Simulation summary

## 4H-SiC [P63mc], Hg on Si's site, 4H polytype, charge -2, on the Si site with 4 C at 1.89 to 1.90 Å
r2SCAN results
remark: such values missed their lab check
C 1s BE(defective) − BE(pristine), initial state only, 3-atom mean for the lower-valued of 2 kinds of site at 2.2 Å from the defect centre: -1.57 eV
C 1s BE shift vs. defect-free bulk in the initial-state approximation (single atom 2.2 Å from the defect centre, higher-valued of 2 environments at this distance): -1.49 eV